Simulation summary

| crystal | space group | case | theory | result |
|---|---|---|---|---|
| Ti2InN MAX phase | - | Sc atom occupying an In lattice site (Sc_{In}), sublattice concentration 1/8 | DFT (r2SCAN) | D(E) averaged from about 0.4 eV below to about 0.4 eV above EF 0.552 states/eV per atom |
| tetragonal Mn5NiS8 | I-4m2, #119 | - | DFT (PBEsol) | D(E) averaged from about 0.4 eV below to about 0.4 eV above EF 0.533 states/eV per atom; spin polarisation in the vicinity of the Fermi level -35.88 %; max. atomic spin moment ms 3.177 μB |